First-principles data

amorphous gallium zinc oxide with an atomic Ga:Zn ratio of 1:1, Zn atom (bonded to 4 O; 3.77 Å from the defect) at an O vacancy holding two H (charge +2; as one H on metal and a hydroxyl; the missing O was bonded to 1 Ga and 2 Zn; nearest metals Ga at 1.7 Å, Zn at 2.1 Å, Zn at 2.1 Å, Zn at 2.9 Å and Zn at 3.8 Å) / r2SCAN meta-GGA (remark: not checked against measurements; a learned potential made the glass; without the cell's charged background, about 0.2 eV higher per unit of positive charge; with the core hole its sign may differ) / initial-state Zn 1s core-level binding energy shift relative to the Zn average in the defect-free film: -0.10 eV / initial-state Zn 1s core-level binding energy shift relative to the same atom in the defect-free structure: 0.08 eV
amorphous indium zinc oxide with an atomic In:Zn ratio of 2:1, Zn atom (neighbours O at 1.92, 1.93 and 1.94 Å; nearest metal In at 2.83 Å; 2.1 Å from the defect) at an O vacancy (charge +2; the missing O was bonded to 2 In and 2 Zn; nearest metals Zn at 2.1 Å, In at 2.4 Å, Zn at 2.5 Å, In at 2.7 Å and In at 3.2 Å) / r2SCAN meta-GGA (remark: not checked against measurements; a learned potential made the glass; without the cell's charged background, about 0.2 eV higher per unit of positive charge; with the core hole its sign may differ) / initial-state Zn 1s core-level binding energy shift relative to the Zn average in the defect-free film: 0.87 eV / initial-state Zn 1s core-level binding energy shift relative to the same atom in the defect-free structure: 1.09 eV
amorphous In-Ga-Zn oxide (In:Ga:Zn = 5:1:6), Zn atom (neighbours O at 1.97, 2.00 and 2.08 Å; H at 1.66 Å; nearest metal Zn at 3.00 Å; 1.66 Å from the defect) at an O vacancy holding one H (charge -1; as H on metal; the missing O was bonded to 1 In, 1 Ga and 2 Zn; nearest metals Ga at 1.5 Å, Zn at 1.9 Å, In at 2.0 Å, Zn at 2.7 Å and Zn at 2.8 Å) / r2SCAN meta-GGA (remark: not checked against measurements; a learned potential made the glass; it may ionize in a larger cell; metals trap two of the electrons, and in HSE06 such forms are almost never as stable as charge +1; without the cell's charged background, about 0.2 eV higher per unit of positive charge; with the core hole its sign may differ) / initial-state Zn 1s core-level binding energy shift relative to the Zn average in the defect-free film: 0.34 eV / initial-state Zn 1s core-level binding energy shift relative to the same atom in the defect-free structure: 0.30 eV
amorphous In-Zn oxide (In:Zn = 1:2), Zn atom (with a share of the trapped electrons; neighbours O at 1.98, 2.03 and 2.19 Å; nearest metal Zn at 2.60 Å; 1.46 Å from the defect) at an O vacancy with one H 2.9 Å away (charge -1; as H on metal; the missing O was bonded to 4 Zn; the metals nearest to the vacant site are Zn at 1.5 Å, Zn at 1.6 Å, Zn at 1.8 Å, Zn at 2.3 Å and Zn at 3.2 Å) / r2SCAN meta-GGA (remark: not checked against measurements; a learned potential made the glass; it may ionize in a larger cell; metals trap two of the electrons, and in HSE06 such forms are almost never as stable as charge +1; without the cell's charged background, about 0.2 eV higher per unit of positive charge; with the core hole its sign may differ) / initial-state Zn 1s core-level binding energy shift relative to the Zn average in the defect-free film: 0.62 eV / initial-state Zn 1s core-level binding energy shift relative to the same atom in the defect-free structure: 0.94 eV
amorphous gallium zinc oxide with an atomic Ga:Zn ratio of 1:2, Zn atom (bonded to 4 O; 3.40 Å from the defect) at interstitial H (charge -1; as H on metal; nearest metals Ga at 1.6 Å, Zn at 1.7 Å, Zn at 2.8 Å, Ga at 3.1 Å and Zn at 3.4 Å) / r2SCAN meta-GGA (remark: not checked against measurements; a learned potential made the glass; usually not the lowest form at this charge; includes a lasting rearrangement of the glass; without the cell's charged background, about 0.2 eV higher per unit of positive charge; with the core hole its sign may differ) / initial-state Zn 1s core-level binding energy shift relative to the Zn average in the defect-free film: -0.23 eV / initial-state Zn 1s core-level binding energy shift relative to the same atom in the defect-free structure: -0.05 eV
amorphous gallium zinc oxide with an atomic Ga:Zn ratio of 1:5, Zn atom (bonded to 3 O; to 4 O without the defect; 3.98 Å from the defect) at interstitial H (charge +1; as a hydroxyl; nearest metals Zn at 2.4 Å, Zn at 2.5 Å, Zn at 2.6 Å, Zn at 2.6 Å and Ga at 2.8 Å) / r2SCAN meta-GGA (remark: not checked against measurements; a learned potential made the glass; without the cell's charged background, about 0.2 eV higher per unit of positive charge; with the core hole its sign may differ) / initial-state Zn 1s core-level binding energy shift relative to the Zn average in the defect-free film: 0.34 eV / initial-state Zn 1s core-level binding energy shift relative to the same atom in the defect-free structure: 0.38 eV
amorphous In-Ga-Zn oxide (In:Ga:Zn = 1:2:1), Zn atom (neighbours O at 1.83, 1.86 and 1.90 Å; nearest metal Ga at 3.10 Å; 2.39 Å from the defect) at an O vacancy (charge +2; the missing O was bonded to 1 In, 1 Ga and 1 Zn; nearest metals Zn at 2.4 Å, Ga at 2.8 Å, In at 2.9 Å, Ga at 3.1 Å and Ga at 3.2 Å) / r2SCAN meta-GGA (remark: not checked against measurements; a learned potential made the glass; without the cell's charged background, about 0.2 eV higher per unit of positive charge; with the core hole its sign may differ) / initial-state Zn 1s core-level binding energy shift relative to the Zn average in the defect-free film: 0.95 eV / initial-state Zn 1s core-level binding energy shift relative to the same atom in the defect-free structure: 1.41 eV
amorphous Ga-Zn oxide (Ga:Zn = 2:1), Zn atom (bonded to 4 O; 3.86 Å from the defect) at an O vacancy (charge +2; the missing O was bonded to 3 Ga; nearest metals Ga at 2.0 Å, Ga at 2.5 Å, Ga at 3.1 Å, Ga at 3.5 Å and Ga at 3.5 Å) / r2SCAN meta-GGA (remark: not checked against measurements; a learned potential made the glass; without the cell's charged background, about 0.2 eV higher per unit of positive charge; with the core hole its sign may differ) / initial-state Zn 1s core-level binding energy shift relative to the Zn average in the defect-free film: 0.23 eV / initial-state Zn 1s core-level binding energy shift relative to the same atom in the defect-free structure: -0.04 eV
amorphous InGaZnO_x (In/Ga/Zn molar ratio 2/1/3), Zn atom (bonded to 5 O; to 4 O without the defect; 1.94 Å from the defect) at an O vacancy (charge +2; the missing O was bonded to 1 In and 3 Zn; nearest metals Zn at 1.9 Å, Zn at 2.1 Å, In at 2.5 Å, Zn at 2.6 Å and Zn at 3.1 Å) / r2SCAN meta-GGA (remark: not checked against measurements; a learned potential made the glass; without the cell's charged background, about 0.2 eV higher per unit of positive charge; with the core hole its sign may differ) / initial-state Zn 1s core-level binding energy shift relative to the Zn average in the defect-free film: -0.24 eV / initial-state Zn 1s core-level binding energy shift relative to the same atom in the defect-free structure: -0.20 eV
amorphous InGaZnO_x (In/Ga/Zn molar ratio 1/1/2), Zn atom (bonded to 4 O; 3.43 Å from the defect) at an O vacancy with one H 2.1 Å away (charge -1; as H on metal; the missing O was bonded to 2 Ga and 1 Zn; the metals nearest to the vacant site are Ga at 1.4 Å, Ga at 1.4 Å, Zn at 2.1 Å, In at 3.1 Å and Zn at 3.1 Å) / r2SCAN meta-GGA (remark: not checked against measurements; a learned potential made the glass; metals trap two of the electrons, and in HSE06 such forms are almost never as stable as charge +1; without the cell's charged background, about 0.2 eV higher per unit of positive charge; with the core hole its sign may differ) / initial-state Zn 1s core-level binding energy shift relative to the Zn average in the defect-free film: -0.18 eV / initial-state Zn 1s core-level binding energy shift relative to the same atom in the defect-free structure: -0.17 eV
amorphous InGaZnO_x (In/Ga/Zn molar ratio 1/1/4), Zn atom (bonded to 4 O and 1 H; to 4 O without the defect; 2.17 Å from the defect) at interstitial H (charge -1; as H on metal; nearest metals Zn at 1.9 Å, In at 1.9 Å, Zn at 2.2 Å, Zn at 2.5 Å and Zn at 3.2 Å) / r2SCAN meta-GGA (remark: not checked against measurements; a learned potential made the glass; usually not the lowest form at this charge; includes a lasting rearrangement of the glass; without the cell's charged background, about 0.2 eV higher per unit of positive charge; with the core hole its sign may differ) / initial-state Zn 1s core-level binding energy shift relative to the Zn average in the defect-free film: -0.27 eV / initial-state Zn 1s core-level binding energy shift relative to the same atom in the defect-free structure: -0.30 eV
amorphous In-Zn oxide (In:Zn = 1:3), Zn atom (bonded to 5 O; 3.69 Å from the defect) at an O vacancy (charge 0; the missing O was bonded to 1 In and 3 Zn; nearest metals In at 1.7 Å, Zn at 1.8 Å, Zn at 2.1 Å, Zn at 2.5 Å and In at 3.3 Å) / r2SCAN meta-GGA (remark: not checked against measurements; a learned potential made the glass; it may ionize in a larger cell; with the core hole its sign may differ) / initial-state Zn 1s core-level binding energy shift relative to the Zn average in the defect-free film: -0.23 eV / initial-state Zn 1s core-level binding energy shift relative to the same atom in the defect-free structure: -0.08 eV